Computed values

Q: What does MACE-MPA-0 (machine-learned potential) give for Zr2SnO3 in P-6m2 (remark: doubtful: it relaxed to a cell whose proportions differ from the given one's by over 8%)?
A: The lowest optical phonon at the zone centre (negative if imaginary) is -56.99 cm⁻¹.

Q: What does GGA-PBE give for trigonal S1 Se1 Zn2 in No. 156 (biaxial ε_∥ = -1.5%, (0001) plane)?
A: The lowest optical phonon at the zone centre (negative if imaginary) is 55.95 cm⁻¹, the mean electronic relative permittivity is 6.487 and the long-wavelength refractive index (mean over directions) is 2.547.

Q: What does optB88-vdW give for La2PN in P4/mmm?
A: The lowest optical phonon at the zone centre (negative if imaginary) is -199.4 cm⁻¹.

Q: What does MACE-MPA-0 (machine-learned potential) give for HfAu2 in I4/mmm?
A: The lowest optical phonon at the zone centre (negative if imaginary) is 96.15 cm⁻¹.

Task: estimate the PET-OMAD-S (machine-learned potential) result for monoclinic Al1 Ga1 Sb2 in No. 8.
Answer: lowest optical phonon at the zone centre (negative if imaginary) 54.34 cm⁻¹

Task: estimate the SevenNet-l3i5 (machine-learned potential) result for orthorhombic barium monosilicide in No. 63.
Answer: lowest optical phonon at the zone centre (negative if imaginary) 60.99 cm⁻¹

Task: estimate the GGA-PBEsol result for 3C-carborundum (+3% (110) biaxial strain, out-of-plane dimension fixed).
Answer: lowest optical phonon at the zone centre (negative if imaginary) 714.9 cm⁻¹, mean electronic relative permittivity 7.265 and long-wavelength refractive index (mean over directions) 2.695
Experimentally, unstrained SiC (3C, F-43m) has an electronic permittivity of 6.52. Experimentally, unstrained SiC (beta, F-43m) has a refractive index of 2.66 (at 568 nm).

Q: What does SevenNet-l3i5 (machine-learned potential) give for hexagonal molybdenum monophosphide in No. 187 (biaxial ε_∥ = +1%, (10-10) plane)?
A: The lowest optical phonon at the zone centre (negative if imaginary) is 318.2 cm⁻¹.